Calculations on V3Ni9Cu3Ga(001) (space group P21/m, monoclinic) (slab: large) with RPBE yield an adsorption energy of H by RPBE of -0.09 eV, an adsorption energy of S by RPBE of -0.66 eV and an adsorption energy of H less that of S by RPBE of 0.57 eV.
Calculations on the (0001) surface of Ni5As4S2 (space group P-3m1) with RPBE yield an adsorption energy of H by RPBE of 0.18 eV.
With RPBE, we obtain for Co5Pt7(311) (space group Cm, monoclinic) an adsorption energy of H by RPBE of -0.38 eV, an adsorption energy of CO by RPBE of -1.38 eV and an adsorption energy of H less that of CO by RPBE of 1.00 eV.
Calculations on Hf2Co3Ga(10-12) (space group P63/mmc, hexagonal) with RPBE yield an adsorption energy of H by RPBE of -0.68 eV, an adsorption energy of O by RPBE of -1.72 eV and an adsorption energy of H less that of O by RPBE of 1.04 eV.
With RPBE, we obtain for the (100) facet of zirconium dibromide (ZrBr2) (space group P-1, triclinic) (remark: relaxed again to a c axis 22% longer than its try's) an adsorption energy of H by RPBE of -0.65 eV.
Calculations on the (111) facet of palladium dioxide (PdO2) (space group Pa-3, cubic) (slab: large) with RPBE yield an adsorption energy of H by RPBE of -1.84 eV.
With RPBE, we obtain for the (0001) surface of Zr33PdAu11C30 (space group P31m) an adsorption energy of H by RPBE of 0.10 eV, an adsorption energy of OH by RPBE of 0.67 eV and an adsorption energy of H less that of OH by RPBE of -0.56 eV.
With RPBE, we obtain for Mg2HgCdS4(102) (space group I-42m, tetragonal) an adsorption energy of H by RPBE of 0.75 eV.
With RPBE, we obtain for TlCu6Pd25S14(001) (space group Cm, monoclinic) an adsorption energy of H by RPBE of -0.27 eV.
With RPBE, we obtain for PtIn(0001) (space group P6/mmm, hexagonal) an adsorption energy of H by RPBE of -0.32 eV, an adsorption energy of S by RPBE of -0.42 eV and an adsorption energy of H less that of S by RPBE of 0.09 eV.
With RPBE, we obtain for half-Heusler HfIrAs(111) an adsorption energy of H by RPBE of -0.51 eV, an adsorption energy of NH2 by RPBE of -0.98 eV and an adsorption energy of H less that of NH2 by RPBE of 0.47 eV.
Calculations on MnTiN2(001) (space group P4/mmm, tetragonal) with RPBE yield an adsorption energy of H by RPBE of -0.13 eV, an adsorption energy of OH by RPBE of -0.31 eV and an adsorption energy of H less that of OH by RPBE of 0.18 eV.
With RPBE, we obtain for CaNi7Pt56(111) (space group Fm-3m, cubic) an adsorption energy of H by RPBE of -0.43 eV, an adsorption energy of OH by RPBE of 0.13 eV and an adsorption energy of H less that of OH by RPBE of -0.56 eV.
With RPBE, we obtain for AcNi2B2C(112) (space group I4/mmm, tetragonal) an adsorption energy of H by RPBE of -0.50 eV.
Calculations on hcp cobalt(0001) (space group P63/mmc, hexagonal) with RPBE yield an adsorption energy of H by RPBE of -0.38 eV, an adsorption energy of N by RPBE of -0.05 eV and an adsorption energy of H less that of N by RPBE of -0.33 eV.
Calculations on Th3Sb2Te (space group Immm) with RPBE yield an adsorption energy of H by RPBE of 0.03 eV.